Calculated properties

compound, case, method, remark, result
O vacancy plus H close to the interface between monoclinic-phase HfO2(001) and amorphous SiO2, 0.2 Å into the monoclinic HfO2 from interface 1, HSE06, one site in one model; the passivant doesn't stay bonded at the defect; its depth differs with its charge, "net spin moment (charge state +2) 1 μB; length of the H atom's shortest bond, to O (charge state +2) 0.965 Å; intrinsic atomic orbital (IAO) charge of the H atom (charge state +2) 0.44 e; largest Hirshfeld spin of one atom, on Hf (charge state +2) 0.35 μB"
OH-terminated α-cristobalite SiO2(101) bearing 4.9 single Si–OH groups per square nanometer, "O atom (in C6H18N3O3Zr; bonded to O and C; accepting an H bond from O) of the adsorbed product of the step O-Zr(NMe2)3* + O3 → O-Zr(NMe2)2(NMeCH2-OOOH)* (earlier: Zr(NMe2)4 binds at O-H and loses NMe2 as HNMe2), coverage 0.61 per nm²", PBEsol ΔSCF on r²SCAN+rVV10 geometries, "its lab check passed, but had no case like this; the product may have lower forms; less sure, as electrons probably drifted into a level that the hole pulls down", "core-level O 1s binding energy (from the vacuum level of the adsorbate-free surface, calibrated to one measured line) 538.89 eV; core-level O 1s binding-energy shift (relative to the substrate's own line) 0.95 eV"
the product complex of the gas-phase ligand exchange InHCl2 + AlH3 → InH2Cl + AlH2Cl, singlet, r²SCAN-D4//ωB97X-D3(BJ), not checked against measurements, enthalpy at 298 K relative to the separated reactants -202.9 kJ/mol
amorphous 5:1:3 indium-gallium-zinc oxide, "Zn atom (neighbours O at 2.00, 2.01, 2.03, 2.04 and 2.48 Å; nearest metal Zn at 2.80 Å), defect-free, quenched sample 6", r²SCAN, not checked against measurements; a learned potential made the glass, initial-state Zn 1s binding-energy shift (relative to its element's mean in the defect-free film) 0.01 eV